DFT results

formula; functional; remark; result
amorphous ZrYOx (Zr:Y = 64:36); r2SCAN+rVV10; "a learned potential made the glass; this method failed its lab check; its conductivities tend to be low"; Allen-Feldman thermal conductivity at 600 K 1.16 W/m·K
amorphous Ge–Se (8 at.% Ge and 92 at.% Se); r2SCAN+rVV10; "a learned potential made the glass; this method failed its lab check; its conductivities tend to be low"; "Allen-Feldman thermal conductivity at 100 K 0.120 W/m·K; Allen-Feldman thermal conductivity at 150 K 0.126 W/m·K; Allen-Feldman thermal conductivity at 200 K 0.128 W/m·K; Allen-Feldman thermal conductivity at 250 K 0.129 W/m·K; Allen-Feldman thermal conductivity at 400 K 0.131 W/m·K; Allen-Feldman thermal conductivity at 500 K 0.131 W/m·K"
amorphous Ge–Sb–Se (9 at.% Ge, 16 at.% Sb and 75 at.% Se); r2SCAN+rVV10; "a learned potential made the glass; this method failed its lab check; its conductivities tend to be low"; "Allen-Feldman thermal conductivity at 100 K 0.126 W/m·K; Allen-Feldman thermal conductivity at 150 K 0.132 W/m·K; Allen-Feldman thermal conductivity at 200 K 0.134 W/m·K; Allen-Feldman thermal conductivity at 250 K 0.136 W/m·K; Allen-Feldman thermal conductivity at 400 K 0.137 W/m·K; Allen-Feldman thermal conductivity at 500 K 0.137 W/m·K"
amorphous SiN (atomic ratio Si:N = 89:11, 2.512 g/cm3); r2SCAN+rVV10; "a learned potential made the glass; this method failed its lab check; its conductivities tend to be low"; "Allen-Feldman thermal conductivity at 100 K 0.455 W/m·K; Allen-Feldman thermal conductivity at 150 K 0.610 W/m·K; Allen-Feldman thermal conductivity at 200 K 0.700 W/m·K; Allen-Feldman thermal conductivity at 250 K 0.755 W/m·K; Allen-Feldman thermal conductivity at 400 K 0.827 W/m·K; Allen-Feldman thermal conductivity at 500 K 0.846 W/m·K"
amorphous GaSnZnOx (Ga:Sn:Zn = 35:33:32); r2SCAN+rVV10; "a learned potential made the glass; this method failed its lab check; its conductivities tend to be low"; Allen-Feldman thermal conductivity at 600 K 0.919 W/m·K
amorphous AlSiSrOx (Al:Si:Sr = 58:22:20); r2SCAN+rVV10; "a learned potential made the glass; this method failed its lab check; its conductivities tend to be low"; Allen-Feldman thermal conductivity at 600 K 1.05 W/m·K
amorphous ZrTiBiOx (Zr:Ti:Bi = 50:30:20); r2SCAN+rVV10; "a learned potential made the glass; this method failed its lab check; its conductivities tend to be low"; Allen-Feldman thermal conductivity at 600 K 1.05 W/m·K
amorphous Ge–As–Te (24 at.% Ge, 32 at.% As and 44 at.% Te); r2SCAN+rVV10; "a learned potential made the glass; this method failed its lab check; its conductivities tend to be low"; "Allen-Feldman thermal conductivity at 100 K 0.130 W/m·K; Allen-Feldman thermal conductivity at 150 K 0.136 W/m·K; Allen-Feldman thermal conductivity at 200 K 0.138 W/m·K; Allen-Feldman thermal conductivity at 250 K 0.139 W/m·K; Allen-Feldman thermal conductivity at 400 K 0.141 W/m·K; Allen-Feldman thermal conductivity at 500 K 0.141 W/m·K"
amorphous Si₀.₄₉₃B₀.₂₈₈N₀.₂₁₉:H (27 at.% H, 2.011 g/cm3); r2SCAN+rVV10; "a learned potential made the glass; this method failed its lab check; its conductivities tend to be low"; "Allen-Feldman thermal conductivity at 100 K 0.333 W/m·K; Allen-Feldman thermal conductivity at 150 K 0.452 W/m·K; Allen-Feldman thermal conductivity at 200 K 0.532 W/m·K; Allen-Feldman thermal conductivity at 250 K 0.587 W/m·K; Allen-Feldman thermal conductivity at 400 K 0.675 W/m·K; Allen-Feldman thermal conductivity at 500 K 0.705 W/m·K"
amorphous Hf40Si34Al26 oxide; r2SCAN+rVV10; "a learned potential made the glass; this method failed its lab check; its conductivities tend to be low"; Allen-Feldman thermal conductivity at 600 K 0.879 W/m·K
amorphous Ge–Te–S (19 at.% Ge, 44 at.% Te and 37 at.% S); r2SCAN+rVV10; "a learned potential made the glass; the alloy has partly unmixed; this method failed its lab check; its conductivities tend to be low"; Allen-Feldman thermal conductivity at 600 K 0.141 W/m·K
amorphous Ge–Se–S (9 at.% Ge, 67 at.% Se and 24 at.% S); r2SCAN+rVV10; "a learned potential made the glass; this method failed its lab check; its conductivities tend to be low"; "Allen-Feldman thermal conductivity at 100 K 0.115 W/m·K; Allen-Feldman thermal conductivity at 150 K 0.119 W/m·K; Allen-Feldman thermal conductivity at 200 K 0.122 W/m·K; Allen-Feldman thermal conductivity at 250 K 0.123 W/m·K; Allen-Feldman thermal conductivity at 400 K 0.124 W/m·K; Allen-Feldman thermal conductivity at 500 K 0.124 W/m·K"
amorphous ZnGeGaOx (Zn:Ge:Ga = 65:25:10); r2SCAN+rVV10; "a learned potential made the glass; this method failed its lab check; its conductivities tend to be low"; "Allen-Feldman thermal conductivity at 100 K 0.438 W/m·K; Allen-Feldman thermal conductivity at 150 K 0.555 W/m·K; Allen-Feldman thermal conductivity at 200 K 0.630 W/m·K; Allen-Feldman thermal conductivity at 250 K 0.680 W/m·K; Allen-Feldman thermal conductivity at 400 K 0.757 W/m·K; Allen-Feldman thermal conductivity at 500 K 0.781 W/m·K"
amorphous Ge–As–Te (10 at.% Ge, 13 at.% As and 77 at.% Te); r2SCAN+rVV10; "a learned potential made the glass; this method failed its lab check; its conductivities tend to be low"; "Allen-Feldman thermal conductivity at 100 K 0.120 W/m·K; Allen-Feldman thermal conductivity at 150 K 0.124 W/m·K; Allen-Feldman thermal conductivity at 200 K 0.125 W/m·K; Allen-Feldman thermal conductivity at 250 K 0.126 W/m·K; Allen-Feldman thermal conductivity at 400 K 0.127 W/m·K; Allen-Feldman thermal conductivity at 500 K 0.127 W/m·K"
amorphous Al-La-O (cation ratio Al:La = 82:18); r2SCAN+rVV10; "a learned potential made the glass; this method failed its lab check; its conductivities tend to be low"; "Allen-Feldman thermal conductivity at 100 K 0.454 W/m·K; Allen-Feldman thermal conductivity at 150 K 0.698 W/m·K; Allen-Feldman thermal conductivity at 200 K 0.885 W/m·K; Allen-Feldman thermal conductivity at 250 K 1.02 W/m·K; Allen-Feldman thermal conductivity at 400 K 1.25 W/m·K; Allen-Feldman thermal conductivity at 500 K 1.32 W/m·K"
amorphous SiB (atomic ratio Si:B = 42:58, 2.279 g/cm3); r2SCAN+rVV10; "a learned potential made the glass; this method failed its lab check; its conductivities tend to be low"; "Allen-Feldman thermal conductivity at 100 K 0.396 W/m·K; Allen-Feldman thermal conductivity at 150 K 0.564 W/m·K; Allen-Feldman thermal conductivity at 200 K 0.670 W/m·K; Allen-Feldman thermal conductivity at 250 K 0.737 W/m·K; Allen-Feldman thermal conductivity at 400 K 0.833 W/m·K; Allen-Feldman thermal conductivity at 500 K 0.860 W/m·K"